Calculated properties

According to PBEsol ΔSCF on r2SCAN+rVV10 geometries, a Cl atom (bonded to Ti; Cl-Ti 2.20 Å) of intact adsorbed TiCl4 on amorphous HfO$_2$ bearing 6.7 fluorine atoms per square nanometer (0.84 nm⁻² coverage) (remark: not checked against measurements; one small patch, and a learned potential made the glass; the surface is metastable, as it has a lower form; a bond of the surface opens) has a core-level Cl 2p3/2 binding-energy shift (relative to Cl bonded to Ti in gaseous TiCl4) of -2.28 eV.
At the PBEsol ΔSCF on r2SCAN+rVV10 geometries level, a Cl atom (bonded to Si of the surface) of reacted SiH2Cl2 (split into ClH2Si (on N) and Cl (on Si)) on bare β-Si3N4(10-10) (coverage 0.76 per nm²) (remark: not checked against measurements; other products may be lower) shows a core-level Cl 2p3/2 binding-energy shift (relative to Cl bonded to Si in gaseous SiH2Cl2) of -1.09 eV.
At the HSE06 ΔSCF on r2SCAN+rVV10 geometries level, a Cl atom (in Cl3Si; bonded to Si; one of 3 alike) of reacted SiCl4 (split into Cl3Si (on O) and Cl (on La)) on hydroxylated hexagonal La$_2$O$_3$(0001) with a surface OH concentration of 10.0 × 10¹⁴ cm⁻² (0.83 nm⁻² coverage) (remark: not checked against measurements; one of several forms of this termination; the surface is metastable, as it has a lower form; other products may be lower; a little less sure, as it converged slowly) shows a core-level Cl 2p3/2 binding-energy shift (relative to Cl bonded to Si in gaseous SiCl4) of -2.93 eV.
According to RPBE ΔSCF on r2SCAN+rVV10 geometries, a Cl atom (in CH3AlCl; bonded to Al, and to Ti of the surface) of the adsorbed product of the step AlMe2Cl → AlMeCl* + Me* on bare TiN(100) (coverage 0.86 per nm²) (remark: not checked against measurements; the program warned about the relaxation's electronic state; the product may have lower forms) has a core-level Cl 2p3/2 binding-energy shift (relative to Cl bonded to Al in gaseous AlMe2Cl, after adding the adsorbate-free surface's work function) of -3.11 eV.
At the r2SCAN ΔSCF on r2SCAN+rVV10 geometries level, a Cl atom (in Cl3HOTa; bonded to Ta; Cl-Ta 2.38 Å; one of 2 alike) of the adsorbed product of the step O-TaCl4* + H2O → O-TaCl3(OH)* + HCl (earlier: TaCl5 binds at O-H and loses Cl as HCl) on α-cristobalite SiO2(101) with 4.9 single silanols per nm² (coverage 0.61 per nm²) (remark: not checked against measurements; the product may have lower forms) shows a core-level Cl 2p3/2 binding-energy shift (relative to Cl bonded to Ta in gaseous TaCl5, a mean over 5 such atoms) of -1.21 eV, an initial-state part of the Cl 2p3/2 shift (relative to Cl bonded to Ta in gaseous TaCl5, a mean over 5 such atoms) of -0.78 eV and a final-state (screening) part of the Cl 2p3/2 shift (relative to Cl bonded to Ta in gaseous TaCl5, a mean over 5 such atoms) of -0.43 eV.
According to HSE06 ΔSCF on r2SCAN+rVV10 geometries, a Cl atom (in Cl3Ti; bonded to Ti; one of 3 alike) of the adsorbed product of the step O-H* + TiCl4 → O-TiCl3* + HCl on amorphous Al$_2$O$_3$ surface with OH at an areal density of 7.2 nm⁻² (0.90 nm⁻² coverage) (remark: not checked against measurements; one small patch, and a learned potential made the glass; the surface is metastable, as it has a lower form; the product may have lower forms) has a core-level Cl 2p3/2 binding-energy shift (relative to Cl bonded to Ti in gaseous TiCl4) of -1.85 eV.
According to PBEsol ΔSCF on r2SCAN+rVV10 geometries, a Cl atom (bonded to 3 Ta of the surface) of reacted SiMe3Cl (split into C2H6Si (on Ta), CH3 (on Ta) and Cl (on Ta)) on bare θ-TaN(0001), ending in Ta (1.12 nm⁻² coverage) (remark: not checked against measurements; the surface is metastable, as it has a lower form; other products may be lower) has a core-level Cl 2p3/2 binding-energy shift (relative to Cl bonded to Si in gaseous SiMe3Cl, after adding the adsorbate-free surface's work function) of -0.34 eV.
At the RPBE ΔSCF on r2SCAN+rVV10 geometries level, a Cl atom (bonded to Nb) of intact adsorbed NbCl5 on adsorbate-free Rh (111) facet (1.01 nm⁻² coverage) (remark: not checked against measurements; at best metastable, as a reacted form is lower; a charge-transfer final state, so the main line may lie higher) shows a core-level Cl 2p3/2 binding-energy shift (relative to Cl bonded to Nb in gaseous NbCl5, a mean over 5 such atoms, after adding the adsorbate-free surface's work function) of -3.20 eV.
At the HSE06 ΔSCF on r2SCAN+rVV10 geometries level, a Cl atom (in ClMoO2; bonded to Mo) of reacted MoO2Cl2 (split into ClMoO2 (on O and Zr) and Cl (on Zr)) on pristine monoclinic ZrO$_2$(001) (0.93 nm⁻² coverage) (remark: not checked against measurements; the surface is metastable, as it has a lower form; other products may be lower) shows a core-level Cl 2p3/2 binding-energy shift (relative to Cl bonded to Mo in gaseous MoO2Cl2) of -1.68 eV.
According to PBEsol ΔSCF on r2SCAN+rVV10 geometries, a Cl atom (bonded to 2 Zn of the surface) of reacted SiHCl3 (split into Cl2HSi (on O) and Cl (on Zn)) on fluorinated ZnO(10$\bar{1}$0) surface of wurtzite, 11.9 F per nm² (0.75 nm⁻² coverage) (remark: not checked against measurements; the surface is metastable, as it has a lower form; other products may be lower) has a core-level Cl 2p3/2 binding-energy shift (relative to Cl bonded to Si in gaseous SiHCl3) of -1.02 eV.
At the PBEsol ΔSCF on r2SCAN+rVV10 geometries level, a Cl atom (bonded to Ta; Cl-Ta 2.43 Å) of intact adsorbed TaCl5 on adsorbate-free Al (111) facet (0.91 nm⁻² coverage) (remark: not checked against measurements) shows a core-level Cl 2p3/2 binding-energy shift (relative to Cl bonded to Ta in gaseous TaCl5, a mean over 5 such atoms, after adding the adsorbate-free surface's work function) of -3.59 eV.
At the PBEsol ΔSCF on r2SCAN+rVV10 geometries level, a Cl atom (in Cl3Mo; bonded to Mo, and to Ti of the surface; one of 2 alike) of reacted MoCl5 (split into Cl3Mo (on Si and Ti) and 2 × Cl (on Ti)) on bare (001) surface of C54-TiSi$_2$ (0.64 nm⁻² coverage) (remark: not checked against measurements; the thin slab distorts; the surface is metastable, as it has a lower form; may be in another magnetic state; other products may be lower) shows a core-level Cl 2p3/2 binding-energy shift (relative to Cl bonded to H in gaseous HCl, after adding the adsorbate-free surface's work function) of -4.70 eV.
At the r2SCAN ΔSCF on r2SCAN+rVV10 geometries level, a Cl atom (in ClOS; bonded to S) of reacted SOCl2 (split into ClOS (on Si) and Cl (on Si)) on H/Si(111) (1 ML, one H on each top Si) (0.87 nm⁻² coverage) (remark: not checked against measurements; other products may be lower; less sure, as electrons probably drifted into a level that the hole pulls down) shows a core-level Cl 2p3/2 binding-energy shift (relative to Cl bonded to S in gaseous SOCl2) of -1.83 eV and a final-state (screening) part of the Cl 2p3/2 shift (relative to Cl bonded to S in gaseous SOCl2) of -1.45 eV.
According to PBEsol ΔSCF on r2SCAN+rVV10 geometries, a Cl atom (in Cl3Si; bonded to Si; one of 2 alike) of reacted SiCl4 (split into Cl3Si (on Cu and O) and Cl (on Cu)) on bare Cu$_2$O (111) substrate (0.81 nm⁻² coverage) (remark: not checked against measurements; another termination may be more stable; the surface is metastable, as it has a lower form; includes a rearrangement of the slab; other products may be lower; less sure, as electrons probably drifted into a level that the hole pulls down) has a core-level Cl 2p3/2 binding-energy shift (relative to Cl bonded to Si in gaseous SiCl4) of -1.21 eV.
At the HSE06 ΔSCF on r2SCAN+rVV10 geometries level, a Cl atom (in AlCl2; bonded to Al; accepting an H bond from O) of the adsorbed product of the step O-H* + AlCl3 → O-AlCl2* + HCl on bixbyite-phase In$_2$O$_3$(111) after hydroxylation, with 3.4 OH/nm² in bridging positions (0.56 nm⁻² coverage) (remark: not checked against measurements; the product may have lower forms) shows a core-level Cl 2p3/2 binding-energy shift (relative to Cl bonded to Al in gaseous AlCl3) of -2.79 eV.
At the PBEsol ΔSCF on r2SCAN+rVV10 geometries level, a Cl atom (in Cl3Ti; bonded to Ti, and to 2 W of the surface) of the adsorbed product of the step TiCl4 → TiCl3* + Cl* on W(110) surface with a 1/2 ML (2×1) oxygen overlayer in threefold sites (0.88 nm⁻² coverage) (remark: not checked against measurements; the product may have lower forms) shows a core-level Cl 2p3/2 binding-energy shift (relative to Cl bonded to Ti in gaseous TiCl4, after adding the adsorbate-free surface's work function) of -1.95 eV.
At the PBEsol ΔSCF on r2SCAN+rVV10 geometries level, a Cl atom (in Cl3Si; bonded to Si, and to Al of the surface; Cl-Si 2.14 Å, Cl-surface Al 2.42 Å) of the adsorbed product of the step Si2Cl6 → SiCl3* + SiCl3* (SiCl3 = trichlorosilyl) on bare AlN(10-10) (coverage 1.08 per nm²) (remark: not checked against measurements; the product may have lower forms) shows a core-level Cl 2p3/2 binding-energy shift (relative to Cl bonded to Si in gaseous Si2Cl6) of -0.71 eV.
According to PBEsol ΔSCF on r2SCAN+rVV10 geometries, a Cl atom (bonded to Si of the surface) of reacted BCl3 (split into BCl2 (on Ge) and Cl (on Si)) on clean Si$_{0.5}$Ge$_{0.5}$(100)-p(2×2) with buckled dimers (0.82 nm⁻² coverage) (remark: not checked against measurements; one random arrangement of the alloy; other products may be lower) has a core-level Cl 2p3/2 binding-energy shift (relative to Cl bonded to B in gaseous BCl3) of -3.05 eV.
At the HSE06 ΔSCF on r2SCAN+rVV10 geometries level, a Cl atom (bonded to Ge of the surface; accepting an H bond from O) of reacted HfCl4 (split into Cl3HHfO (with OH from the slab, on O) and Cl (on Ge)) on OH/H-terminated Ge(100)-(2×1) (one of each per dimer, all OH on the same side of the dimer row) (0.78 nm⁻² coverage) (remark: not checked against measurements; other products may be lower) shows a core-level Cl 2p3/2 binding-energy shift (relative to Cl bonded to Hf in gaseous HfCl4) of -2.71 eV.
According to RPBE ΔSCF on r2SCAN+rVV10 geometries, a Cl atom (bonded to 3 Cu of the surface; one of 2 alike) of the adsorbed product of the step MoCl4* → MoCl3* + Cl* (earlier: MoCl5 dissociates at its bond to Cl) on adsorbate-free Cu (111) facet (1.14 nm⁻² coverage) (remark: not checked against measurements; the product may have lower forms) has a core-level Cl 2p3/2 binding-energy shift (relative to Cl bonded to H in gaseous HCl, after adding the adsorbate-free surface's work function) of -4.43 eV.